Calculated properties

Be-doped wurtzite ZnO with Be on 25% of cation sites, (0001) film at +1% biaxial strain, one quasi-random Zn36Be12O48 cell, single domain by r2SCAN+rVV10 -> clamped-ion piezoelectric constant e33 -0.61 C/m², internal-strain part of the piezoelectric constant e33 1.95 C/m², clamped-ion elastic constant C33 337 GPa
Y,Ga-codoped polar orthorhombic (Pca2_1) Hf$_{0.5}$Zr$_{0.5}$O$_{2}$ with Y on 3.12% and Ga on 3.12% of the cation sites and compensating vacancies on 1.56% of the O sites, stress-free, one quasi-random Hf15Zr15YGaO63 cell, single domain, axis 1 the long one and 3 along the polarization as counted from fluorite by r2SCAN+rVV10 -> clamped-ion piezoelectric constant e33 0.60 C/m², internal-strain part of the piezoelectric constant e33 -1.87 C/m², clamped-ion elastic constant C33 439 GPa
Cd-doped wurtzite ZnO with Cd on 25% of cation sites, (0001) film at -1% biaxial strain, one quasi-random Zn36Cd12O48 cell, single domain by r2SCAN+rVV10 -> clamped-ion piezoelectric constant e33 -0.69 C/m², internal-strain part of the piezoelectric constant e33 2.01 C/m², clamped-ion elastic constant C33 296 GPa
Pca2₁ HfO$_{2}$ with Gd on 3.12% and Nb on 3.12% of the cation sites, stress-free, one quasi-random Hf30GdNbO64 cell, single domain, axis 1 the long one and 3 along the polarization as counted from fluorite by r2SCAN+rVV10 -> clamped-ion piezoelectric constant e33 0.63 C/m², internal-strain part of the piezoelectric constant e33 -2.08 C/m², clamped-ion elastic constant C33 450 GPa
polar orthorhombic (Pca21) HfO2 with Y on 12.5% of the cation sites and Nb on 12.5% of the cation sites, stress-free, one quasi-random Hf24Y4Nb4O64 cell, single domain, axis 1 the long one and 3 along the polarization as counted from fluorite by r2SCAN+rVV10 -> clamped-ion piezoelectric constant e33 0.63 C/m², internal-strain part of the piezoelectric constant e33 -2.27 C/m², clamped-ion elastic constant C33 440 GPa
wurtzite Al0.67Sc0.33N with Ga on 50% of the cation sites, stress-free, one quasi-random Ga24Sc16Al8N48 cell, single domain by r2SCAN+rVV10 -> clamped-ion piezoelectric constant e33 -0.79 C/m², internal-strain part of the piezoelectric constant e33 2.68 C/m², clamped-ion elastic constant C33 362 GPa
Mg/Sn co-substituted wurtzite AlN with cation-site fractions of 4.17% Mg and 4.17% Sn, stress-free, one quasi-random Al44Mg2Sn2N48 cell, single domain by r2SCAN+rVV10 -> clamped-ion piezoelectric constant e33 -0.43 C/m², internal-strain part of the piezoelectric constant e33 1.96 C/m², clamped-ion elastic constant C33 460 GPa
Zn/Ti co-substituted wurtzite AlN with cation-site fractions of 8.33% Zn and 8.33% Ti, (0001) film at +2% biaxial strain, one quasi-random Al40Zn4Ti4N48 cell, single domain by r2SCAN+rVV10 -> clamped-ion piezoelectric constant e33 -0.45 C/m², internal-strain part of the piezoelectric constant e33 2.69 C/m², clamped-ion elastic constant C33 410 GPa
polar orthorhombic (Pca21) HfO2 with Ce on 6.25% of the cation sites, (001) film at -2% biaxial strain, one quasi-random Hf30Ce2O64 cell, single domain, axis 1 the long one and 3 along the polarization as counted from fluorite by r2SCAN+rVV10 -> clamped-ion piezoelectric constant e33 0.67 C/m², internal-strain part of the piezoelectric constant e33 -1.58 C/m², clamped-ion elastic constant C33 464 GPa
Zn/Si co-substituted wurtzite GaN with cation-site fractions of 8.33% Zn and 8.33% Si, stress-free, one quasi-random Ga40Zn4Si4N48 cell, single domain by r2SCAN+rVV10 -> clamped-ion piezoelectric constant e33 -0.85 C/m², internal-strain part of the piezoelectric constant e33 1.60 C/m², clamped-ion elastic constant C33 472 GPa
Sr/Zr co-substituted wurtzite AlN with cation-site fractions of 8.33% Sr and 8.33% Zr, stress-free, one quasi-random Al40Sr4Zr4N48 cell, single domain by r2SCAN+rVV10 -> clamped-ion piezoelectric constant e33 -0.51 C/m², internal-strain part of the piezoelectric constant e33 1.99 C/m², clamped-ion elastic constant C33 415 GPa
polar Pca2₁ phase of ZrO$_{2}$ with 6.25 cat.% La and compensating vacancies on 1.56% of O sites, (001) film at +2% biaxial strain, one quasi-random Zr30La2O63 cell, single domain, axis 1 the long one and 3 along the polarization as counted from fluorite by r2SCAN+rVV10 -> clamped-ion piezoelectric constant e33 0.57 C/m², internal-strain part of the piezoelectric constant e33 -2.80 C/m², clamped-ion elastic constant C33 391 GPa
Sc-doped wurtzite AlN with Sc on 27.1% of cation sites, (0001) film at 0% biaxial strain, one quasi-random Al35Sc13N48 cell, single domain by r2SCAN+rVV10 -> clamped-ion piezoelectric constant e33 -0.51 C/m², internal-strain part of the piezoelectric constant e33 2.75 C/m², clamped-ion elastic constant C33 382 GPa
Mg/V co-substituted wurtzite AlN with cation-site fractions of 4.17% Mg and 2.08% V, stress-free, one quasi-random Al45Mg2VN48 cell, single domain by r2SCAN+rVV10 -> clamped-ion piezoelectric constant e33 -0.45 C/m², internal-strain part of the piezoelectric constant e33 2.00 C/m², clamped-ion elastic constant C33 459 GPa
Y-doped wurtzite AlN with Y on 8.33% of cation sites, (0001) film at 0% biaxial strain, one quasi-random Al44Y4N48 cell, single domain by r2SCAN+rVV10 -> clamped-ion piezoelectric constant e33 -0.46 C/m², internal-strain part of the piezoelectric constant e33 2.17 C/m², clamped-ion elastic constant C33 437 GPa
polar orthorhombic (Pca21) HfO2 with Ca on 3.12% of the cation sites and compensating vacancies on 1.56% of the O sites, (001) film at -2% biaxial strain, one quasi-random Hf31CaO63 cell, single domain, axis 1 the long one and 3 along the polarization as counted from fluorite by r2SCAN+rVV10 -> clamped-ion piezoelectric constant e33 0.62 C/m², internal-strain part of the piezoelectric constant e33 -1.38 C/m², clamped-ion elastic constant C33 463 GPa
cation–anion codoped Pca2₁ ZrO$_{2}$ (Nb on 6.25% of cation sites, N on 3.12% of anion sites), stress-free, one quasi-random Zr30Nb2O62N2 cell, single domain, axis 1 the long one and 3 along the polarization as counted from fluorite by r2SCAN+rVV10 -> clamped-ion piezoelectric constant e33 0.66 C/m², internal-strain part of the piezoelectric constant e33 -2.35 C/m², clamped-ion elastic constant C33 429 GPa
wurtzite AlN with 50% Sc on the cation sublattice, the Sc atoms filling neighboring basal planes in turn, stress-free, Al24Sc24N48 cell, single domain by r2SCAN+rVV10 -> clamped-ion piezoelectric constant e33 -0.60 C/m², internal-strain part of the piezoelectric constant e33 2.34 C/m², clamped-ion elastic constant C33 332 GPa
wurtzite Al$_{0.83}$Sc$_{0.17}$N with charge-compensating vacancies on 4.17% of cation sites and 4.17% of N sites, stress-free, one quasi-random Al38Sc8N46 cell, single domain by r2SCAN+rVV10 -> clamped-ion piezoelectric constant e33 -0.35 C/m², internal-strain part of the piezoelectric constant e33 2.50 C/m², clamped-ion elastic constant C33 368 GPa
wurtzite Al0.67Sc0.33N with Hf on 6.25% of the cation sites and compensating vacancies on 2.08% of the cation sites, stress-free, one quasi-random Al28Sc16Hf3N48 cell, single domain by r2SCAN+rVV10 -> clamped-ion piezoelectric constant e33 -0.46 C/m², internal-strain part of the piezoelectric constant e33 3.16 C/m², clamped-ion elastic constant C33 358 GPa
Pca2₁ ZrO$_{2}$ with Y on 3.12% and Ta on 3.12% of the cation sites, stress-free, one quasi-random Zr30YTaO64 cell, single domain, axis 1 the long one and 3 along the polarization as counted from fluorite by r2SCAN+rVV10 -> clamped-ion piezoelectric constant e33 0.66 C/m², internal-strain part of the piezoelectric constant e33 -2.35 C/m², clamped-ion elastic constant C33 423 GPa
wurtzite AlN with La on 16.7% of the cation sites, with the dopants filling adjacent basal planes in turn, stress-free, Al40La8N48 cell, single domain by r2SCAN+rVV10 -> clamped-ion piezoelectric constant e33 -0.56 C/m², internal-strain part of the piezoelectric constant e33 1.90 C/m², clamped-ion elastic constant C33 392 GPa
Er-doped wurtzite GaN with Er on 8.33% of cation sites, stress-free, one quasi-random Ga44Er4N48 cell, single domain by r2SCAN+rVV10 -> clamped-ion piezoelectric constant e33 -0.87 C/m², internal-strain part of the piezoelectric constant e33 1.95 C/m², clamped-ion elastic constant C33 427 GPa
B/Gd co-substituted wurtzite AlN with cation-site fractions of 4.17% B and 4.17% Gd, stress-free, one quasi-random Al44B2Gd2N48 cell, single domain by r2SCAN+rVV10 -> clamped-ion piezoelectric constant e33 -0.47 C/m², internal-strain part of the piezoelectric constant e33 1.97 C/m², clamped-ion elastic constant C33 466 GPa